DFT results

| formula | symmetry | case | method | remark | result |
|---|---|---|---|---|---|
| a free-standing (001) film of 6 cation layers cut from tetragonal (P42/nmc) HfO2 | - | indexed on a 3.6 × 3.6 × 5.2 Å cell, at -3% biaxial strain, bare | r2SCAN+rVV10 | not checked against measurements; the k-mesh can miss a band edge | electron affinity (from the bulk band edge, mean of both faces) 3.17 eV |
| thermal ALD, film: Mo₃Si, starting surface: Mo₃Si(110), Si-terminated, pulse sequence: MoOCl₄, SiH₃Cl | - | doses: 10 Pa for 2 s then 100 Pa for 10 s, with 5 s purges | a mean-field microkinetic model on optB88-vdW//rev-vdW-DF2 (worse than guessing on published processes) | this model missed its lab check; some by-products' volatility is assumed; saturation is unsure, as dense layers rebuild the surface; no growth of Mo3Si, with solid SiO2 favoured; that may be false, as this functional puts deposition too far uphill | net Mo growth per cycle (200 °C) 0.00 atoms/nm²; net Si growth per cycle (200 °C) 0.00 atoms/nm² |
| monoclinic indium gallium zinc oxide | P2/m, #10 | Rh(Ga) defect, ordered cation arrangement, net magnetization 0 μB (q = +2), 1 μB (q = +1) | DD-r2SCAN | - | transition level above valence band (+2/+1) 0.99 eV; transition level below conduction band (+2/+1) 3.10 eV |
| breaking of the germanium-germanium bond in GeH(OH)₂-GeH₃ (a molecular model of germanium) by the HF₂⁻ ion in water | - | microsolvated by 3 extra waters, 1 mol/L etchant, associative route | ωB97M-V/SMD//B3LYP-D4 | this method missed its lab check | Gibbs energy of the reactant complex relative to the separated reactants (25 °C) 20.2 kJ/mol; Gibbs energy of the first transition state relative to the separated reactants (Ge-F forms, 25 °C) 41.5 kJ/mol; Gibbs energy of the first intermediate relative to the separated reactants (adduct, 25 °C) 36.4 kJ/mol; Gibbs energy of the second transition state relative to the separated reactants (Ge-Ge breaks, 25 °C) 120.5 kJ/mol; Gibbs energy of the second intermediate relative to the separated reactants (with the bond broken and a new group on the center, 25 °C) 115.2 kJ/mol; Gibbs energy of the third transition state relative to the separated reactants (2 H transfers, 25 °C) 117.2 kJ/mol |